When (001)-oriented polar orthorhombic Hf<sub>0.5</sub>Zr<sub>0.5</sub>O<sub>2</sub> (space group Pca2_1) between short-circuited (110)-oriented tungsten electrodes (4 cation planes thick, ordered alloy, bcc W strained to fit the film, abrupt single-domain model, polarization counted from cubic fluorite) is calculated with r2SCAN+rVV10 (remark: not checked against measurements), the principal strain ε<sub>min</sub> of the electrode constrained to the film lattice (negative if compressive) is 0.3 % and the higher principal misfit strain in the electrode fitted to the film (+ tensile, − compressive) is 2.1 %.
When a short-circuited Pt(111)/wurtzite GaN(0001)/Pt(111) capacitor (8 cation planes thick, fcc Pt strained to fit the film, abrupt single-domain model) is calculated with r2SCAN+rVV10 (remark: not checked against measurements), the principal strain ε<sub>min</sub> of the electrode constrained to the film lattice (negative if compressive) is -1.0 % and the higher principal misfit strain in the electrode fitted to the film (+ tensile, − compressive) is -1.0 %.